DFT results

PBE gives the (11-20) surface of Ge2Si in P3m1 (5.9 Å film, hydrogen-capped) an electron affinity χ of 3.16 eV. PBEsol gives an ordered In0.5Ga0.25Al0.25N(11-20) slab in R3m, rhombohedral (8.3 Å film) an electron affinity χ of 4.58 eV. PBEsol+D3 predicts that a sheet of α-SnO in P4/nmm (2 layers) has an electron affinity χ of 3.49 eV. Experimentally, SnO (P4/nmm) has an electron affinity of 3.8 eV (printed film about 4 nm thick, UPS). LDA gives a sheet of Ga2TeSe in P63mc (1 layer) (remark: doubtful) an electron affinity χ of 4.31 eV. PBEsol gives a Cu4TiS4(001) slab in I-42m, tetragonal (10.5 Å film) an electron affinity χ of 4.77 eV. PBE gives an orthorhombic cadmium orthostannate(010) slab (15.2 Å film) an electron affinity χ of 5.37 eV. r²SCAN predicts that a 3C-aluminum nitride(110) slab (9.3 Å film) has an electron affinity χ of 2.72 eV. When AlN (wurtzite, P63mc) is measured, the electron affinity is 1.9 eV (298 K). PBE predicts that a SiCO4(110) slab in C2221, orthorhombic (4.4 Å film) has an electron affinity χ of 2.17 eV. PBEsol gives the (0001) surface of hexagonal LaCl3 in P63/m (4.3 Å film) an electron affinity χ of 3.39 eV. PBE gives the (10-10) surface of wurtzite InP in P63mc (7.3 Å film) an electron affinity χ of 4.04 eV. Experiment gives InP (F-43m) an electron affinity of 4.4 eV (approximate value). PBEsol predicts that an ultrathin sheet of ordered W0.5Mo0.5Te2 in C2/m, monoclinic (1 layer) has an electron affinity χ of 3.66 eV. HSE06@PBE gives an ordered Cd0.5Zn0.5Se0.5Te0.5(11-20) slab in R3m, rhombohedral (6.5 Å film) an electron affinity χ of 3.65 eV.